Computed values

r2SCAN run on Ge1 O4 Si1 (Cmmm) finished: theoretical min. direct gap = 3.969 eV